Calculated properties

| formula | system | theory | remark | energy of the transition state less that on the clean surface, both relative to the gas [eV] |
|---|---|---|---|---|
| loss of one H atom from adsorbed CH3CH(CH3)OH to the Ru(0001) surface, leaving CH3C(CH3)OH* and H*, at a CH2CHCH2 precoverage of 2.9 per nm² | 1.02 nm² cell | optB88-vdW//rev-vdW-DF2 | the same calculation in rev-vdW-DF2 missed its lab check on clean surfaces' barriers; it binds differently on the clean surface | 0.32 |
| reaction MoO(PhEt)* → Mo(PhEt)* + O* on Mo(321) precovered with 13.2 O per nm² | 1.67 nm² cell, PhEt: ethylbenzene | r2SCAN+rVV10//rev-vdW-DF2 | the same calculation in rev-vdW-DF2 missed its lab check on clean surfaces' barriers; the layer has a lower arrangement that the search missed; the barrier may be too high, as the path starts above the reactants' lowest state; the clean surface was searched harder than the layer; it binds differently on the clean surface | 2.13 |
| Rh(acac)(CO)2(ads) → Rh(CH3C(O)CHC(CH2)O)(CO)2(ads) + H(ads) on Rh(211) at a preadsorbed B coverage of 11.2 nm⁻² | 1.78 nm² cell, acac: acetylacetonate | RPBE//rev-vdW-DF2 | it binds differently on the clean surface | 0.56 |
| the reaction BH3* + Cl* → BH2* + HCl* on Ir(111) precovered with 7.8 Cl per nm² | 1.03 nm² cell | RPBE//rev-vdW-DF2 | the layer rearranges into a higher form than its reference, and a lower one may exist; the search may have missed a lower arrangement of the layer; it binds differently on the clean surface; the clean surface's value is doubtful; further bonds break past the saddle | 2.12 |